| formula | case | theory | remark | minority-spin energy shift of the lowest split CBM component (doped minus undoped) [eV] | spectral weight of the lowest minority-spin CBM-derived level [%] | minority-spin CB edge shift (doped − undoped), second-lowest split level [eV] | share of the conduction-band-edge spectral weight in its second-lowest split component (minority spin) [%] |
|---|---|---|---|---|---|---|---|
| Si₃Ge (space group P-4m2) in which V replaces 6.25% of the Ge atoms (7.5×10²⁰ cm⁻³) | ordered alloy, periodically repeated neutral dopants, lattice constants fixed at the undoped r2SCAN values, no SOC | HSE06 on r2SCAN geometries | not checked against measurements; the conduction band edge is ill-defined | -0.084 | 53 | 0.282 | 35 |